{"formula": "Sc₂ZnO₄", "sg": "R3m", "xc": "PBEsol", "elastic constant C13 [GPa]": 97.52, "elastic constant C33 [GPa]": 234.4, "elastic constant C44 [GPa]": 54.38, "isotropic Poisson ratio (VRH)": 0.341, "longitudinal sound speed in the polycrystalline material [km s⁻¹]": 7.458, "isotropic aggregate VS [km s⁻¹]": 3.666}
{"formula": "TiNbMoZn", "sg": "P4mm", "xc": "N12", "elastic constant C13 [GPa]": 107.1, "elastic constant C33 [GPa]": 207.8, "elastic constant C44 [GPa]": 25.59, "isotropic Poisson ratio (VRH)": 0.378, "longitudinal sound speed in the polycrystalline material [km s⁻¹]": 5.136, "isotropic aggregate VS [km s⁻¹]": 2.273}
{"formula": "AgZrPd2", "sg": "P4/mmm", "xc": "PBEsol", "elastic constant C13 [GPa]": 107.8, "elastic constant C33 [GPa]": 271.3, "elastic constant C44 [GPa]": 60.84, "direction-averaged Drude plasma frequency [eV]": 4.456, "Drude ħω_p (ab-plane component) [eV]": 4.693, "bare c-axis plasma frequency ωp,c [eV]": 3.941}
{"formula": "CoPtNi₂", "sg": "P4/mmm", "xc": "HSE06", "remark": "doubtful: it relaxed to a cell whose proportions differ from the given one's by over 8%", "elastic constant C13 [GPa]": 102.2, "elastic constant C33 [GPa]": 227.1, "elastic constant C44 [GPa]": 94.76, "largest local magnetic moment (spin contribution) [Bohr magnetons]": 2.538, "isotropic Poisson ratio (VRH)": 0.301, "longitudinal sound speed in the polycrystalline material [km s⁻¹]": 4.711}
{"formula": "LaPd₂Ga", "sg": "R-3m", "xc": "HSE06", "elastic constant C13 [GPa]": 61.24, "elastic constant C33 [GPa]": 113.9, "elastic constant C44 [GPa]": 23.77, "isotropic Poisson ratio (VRH)": 0.346, "longitudinal sound speed in the polycrystalline material [km s⁻¹]": 3.912, "isotropic aggregate VS [km s⁻¹]": 1.899}
{"formula": "PbCdSTe", "sg": "R3m", "xc": "r²SCAN", "elastic constant C13 [GPa]": 9.02, "elastic constant C33 [GPa]": 24.99, "elastic constant C44 [GPa]": 13.64, "isotropic Poisson ratio (VRH)": 0.345, "longitudinal sound speed in the polycrystalline material [km s⁻¹]": 2.507, "isotropic aggregate VS [km s⁻¹]": 1.221}
{"formula": "AuAg2Sn", "sg": "P4/mmm", "xc": "PBEsol", "elastic constant C13 [GPa]": 93.06, "elastic constant C33 [GPa]": 136.6, "elastic constant C44 [GPa]": 23.67, "direction-averaged Drude plasma frequency [eV]": 7.897, "Drude ħω_p (ab-plane component) [eV]": 8.032, "bare c-axis plasma frequency ωp,c [eV]": 7.620}
{"formula": "tetragonal LaSeF", "xc": "r²SCAN", "elastic constant C13 [GPa]": 69.03, "elastic constant C33 [GPa]": 119.1, "elastic constant C44 [GPa]": 44.97, "isotropic Poisson ratio (VRH)": 0.300, "longitudinal sound speed in the polycrystalline material [km s⁻¹]": 4.791, "isotropic aggregate VS [km s⁻¹]": 2.562}
{"formula": "Mg₂PtPd", "sg": "I4/mmm", "xc": "PBEsol", "elastic constant C13 [GPa]": 108.2, "elastic constant C33 [GPa]": 138.3, "elastic constant C44 [GPa]": 79.76, "direction-averaged Drude plasma frequency [eV]": 6.771, "Drude ħω_p (ab-plane component) [eV]": 6.177, "bare c-axis plasma frequency ωp,c [eV]": 7.824}
{"formula": "Hf₂RhZn", "sg": "P4/mmm", "xc": "PBEsol", "elastic constant C13 [GPa]": 124.0, "elastic constant C33 [GPa]": 195.4, "elastic constant C44 [GPa]": 56.09, "isotropic Poisson ratio (VRH)": 0.359, "longitudinal sound speed in the polycrystalline material [km s⁻¹]": 4.141, "isotropic aggregate VS [km s⁻¹]": 1.943}
{"formula": "GaAl₃As₂Sb₂", "sg": "P-4m2", "xc": "PBEsol", "elastic constant C13 [GPa]": 46.15, "elastic constant C33 [GPa]": 89.28, "elastic constant C44 [GPa]": 42.90, "isotropic Poisson ratio (VRH)": 0.268, "Vickers hardness (empirical model) [GPa]": 5.117, "longitudinal sound speed in the polycrystalline material [km s⁻¹]": 4.942}
{"formula": "Y2GeS", "sg": "R-3m", "xc": "PBEsol", "elastic constant C13 [GPa]": 57.54, "elastic constant C33 [GPa]": 128.6, "elastic constant C44 [GPa]": 71.05, "isotropic Poisson ratio (VRH)": 0.270, "longitudinal sound speed in the polycrystalline material [km s⁻¹]": 5.117, "isotropic aggregate VS [km s⁻¹]": 2.871}
{"formula": "Li₂ScBS₄", "sg": "I-4", "xc": "PBEsol", "elastic constant C13 [GPa]": 46.17, "elastic constant C33 [GPa]": 65.99, "elastic constant C44 [GPa]": 19.99, "isotropic Poisson ratio (VRH)": 0.364, "longitudinal sound speed in the polycrystalline material [km s⁻¹]": 5.586, "isotropic aggregate VS [km s⁻¹]": 2.583}
{"formula": "HfPt₂Cu", "sg": "P4/mmm", "xc": "PBEsol", "elastic constant C13 [GPa]": 171.2, "elastic constant C33 [GPa]": 328.2, "elastic constant C44 [GPa]": 52.76, "direction-averaged Drude plasma frequency [eV]": 4.239, "Drude ħω_p (ab-plane component) [eV]": 3.208, "bare c-axis plasma frequency ωp,c [eV]": 5.772}
{"formula": "TiCuAl₂", "sg": "P4/mmm", "xc": "PBEsol", "elastic constant C13 [GPa]": 89.66, "elastic constant C33 [GPa]": 191.1, "elastic constant C44 [GPa]": 103.2, "direction-averaged Drude plasma frequency [eV]": 4.534, "Drude ħω_p (ab-plane component) [eV]": 4.223, "bare c-axis plasma frequency ωp,c [eV]": 5.101}
{"formula": "Mo2Se3Te", "sg": "P-6m2", "xc": "rVV10", "elastic constant C13 [GPa]": 14.23, "elastic constant C33 [GPa]": 53.96, "elastic constant C44 [GPa]": 14.21, "isotropic Poisson ratio (VRH)": 0.240}
{"formula": "TlAl₃P₄", "sg": "P3m1", "xc": "PBEsol", "elastic constant C13 [GPa]": 41.64, "elastic constant C33 [GPa]": 156.7, "elastic constant C44 [GPa]": 31.10, "isotropic Poisson ratio (VRH)": 0.288, "longitudinal sound speed in the polycrystalline material [km s⁻¹]": 5.770, "isotropic aggregate VS [km s⁻¹]": 3.148}
{"formula": "Ru₂GeZn", "sg": "P4/mmm", "xc": "HSE06", "elastic constant C13 [GPa]": 138.2, "elastic constant C33 [GPa]": 296.3, "elastic constant C44 [GPa]": 110.1, "isotropic Poisson ratio (VRH)": 0.286, "longitudinal sound speed in the polycrystalline material [km s⁻¹]": 5.754, "isotropic aggregate VS [km s⁻¹]": 3.151}
{"formula": "Ti₄Zn₃Hg", "sg": "I4/mmm", "xc": "PBEsol", "elastic constant C13 [GPa]": 106.6, "elastic constant C33 [GPa]": 170.2, "elastic constant C44 [GPa]": 104.0, "largest local magnetic moment (spin contribution) [Bohr magnetons]": 0.258, "isotropic Poisson ratio (VRH)": 0.348}
{"formula": "Ba₃Se₂Te", "sg": "P-3m1", "xc": "SOGGA", "elastic constant C13 [GPa]": 28.90, "elastic constant C33 [GPa]": 55.57, "elastic constant C44 [GPa]": 30.73, "isotropic Poisson ratio (VRH)": 0.266, "longitudinal sound speed in the polycrystalline material [km s⁻¹]": 3.541, "isotropic aggregate VS [km s⁻¹]": 1.999}
{"formula": "Si₃Ge₃N₈", "sg": "R-3m", "xc": "PBEsol", "elastic constant C13 [GPa]": 85.87, "elastic constant C33 [GPa]": 637.8, "elastic constant C44 [GPa]": 179.9, "isotropic Poisson ratio (VRH)": 0.195, "Vickers hardness (empirical model) [GPa]": 30.88, "longitudinal sound speed in the polycrystalline material [km s⁻¹]": 9.991}
{"formula": "Mg₂CdZnO₄", "sg": "R3m", "xc": "PBEsol", "elastic constant C13 [GPa]": 97.92, "elastic constant C33 [GPa]": 301.0, "elastic constant C44 [GPa]": 68.33, "isotropic Poisson ratio (VRH)": 0.291, "longitudinal sound speed in the polycrystalline material [km s⁻¹]": 6.702, "isotropic aggregate VS [km s⁻¹]": 3.640}
{"formula": "TiSi5C6", "sg": "P3m1", "xc": "PBEsol", "elastic constant C13 [GPa]": 76.01, "elastic constant C33 [GPa]": 481.9, "elastic constant C44 [GPa]": 26.67, "isotropic Poisson ratio (VRH)": 0.321}
{"formula": "Ca2H2BrI", "sg": "P4mm", "xc": "PBEsol", "elastic constant C13 [GPa]": 12.16, "elastic constant C33 [GPa]": 13.43, "elastic constant C44 [GPa]": 12.26, "isotropic Poisson ratio (VRH)": 0.194, "longitudinal sound speed in the polycrystalline material [km s⁻¹]": 3.286, "isotropic aggregate VS [km s⁻¹]": 2.024}